Computed values

At the hybrid DFT (HSE06) level, a regular Si-Si bond with added N near the interface of SiO2 on Si(001) (0.2 Å into the amorphous SiO2 from interface 2) (remark: one site in one model; its rebonding leaves an atom further out short of a bond; this method missed its lab check) shows a transition level above valence band of Si (0/-1) of 1.03 eV.
According to DFT (r2SCAN), an O vacancy near the interface of HfO2/SiO2 on Si(001) (model 2) (0.3 Å from the second SiO2/HfO2 interface, numbered 3, into amorphous HfO2, 3 Hf bonded) (remark: one site in one model; one charge is only metastable; the defect moves or rebonds away from this site; not converged with the cell's size; a lower structure may be missing; the same calculation in HSE06 missed its lab check) has a transition level above valence band of Si (+2/+1) of 2.84 eV.